Computed values

- CuMg5O6 (space group C2/m), (021) surface, ending in half a plane of O over half a plane of Cu, half a plane of O and Mg: r2SCAN meta-GGA γ_surf 1.63 J m⁻²
- D03 Ta3W(111), outermost layer a half layer of Ta, subsurface Ta and W: r2SCAN meta-GGA γ_surf 3.16 J m⁻²
- ZrMnRh2(001) (space group P4/mmm), outermost layer a half layer of Rh, subsurface ZrMn: r2SCAN meta-GGA γ_surf 2.32 J m⁻²
- AgCd2AlO4 (space group I-42m), (101) surface, ending in half a plane of Ag over O: r2SCAN meta-GGA γ_surf 0.98 J m⁻²
- Co2FeSi(111) (space group Fm-3m), outermost layer a half layer of Fe, subsurface Co: r2SCAN meta-GGA γ_surf 2.86 J m⁻²
- Ca4Pd4Si3(20-1) (space group C2/c), outermost layer Ca, subsurface Ca and Pd: r2SCAN meta-GGA γ_surf 1.21 J m⁻²
- Co2P(101) (space group Pnma), outermost layer CoP, subsurface Co: r2SCAN meta-GGA γ_surf 1.85 J m⁻²
- alpha-Cu(IO3)2(100), outermost layer O, subsurface O and O: r2SCAN meta-GGA γ_surf 0.45 J m⁻²
- TmNiGa4(010) (space group Cmcm), outermost layer a half layer of Ga, subsurface Ga: r2SCAN meta-GGA γ_surf 1.20 J m⁻²
- rhombohedral SbI3(0001) (space group R-3), outermost layer 3 I, subsurface 2 Sb: r²SCAN+rVV10 γ_surf 0.11 J m⁻²
- YPd3S4(100) (space group Pm-3n), outermost layer a half layer of YPd2, subsurface PdS4: r2SCAN meta-GGA γ_surf 0.91 J m⁻²
- delta-Pd2Al3(01-11), outermost layer Al, subsurface Pd: r2SCAN meta-GGA γ_surf 1.37 J m⁻²
- HgAl2S4(100) (space group I-4), outermost layer a half layer of S, subsurface a half layer of S and HgAl2: r2SCAN meta-GGA γ_surf 0.54 J m⁻²
- tetragonal InTe(100), outermost layer Te, subsurface 2 In: r²SCAN+rVV10 γ_surf 0.30 J m⁻²
- SrGaAl(0001) (space group P-6m2), outermost layer a half layer of Sr, subsurface GaAl: r2SCAN meta-GGA γ_surf 0.96 J m⁻²
- Cu2C5NH4SCl (space group Pc), (010) surface, ending in Cl over Cu and Cu: r2SCAN meta-GGA γ_surf 0.23 J m⁻²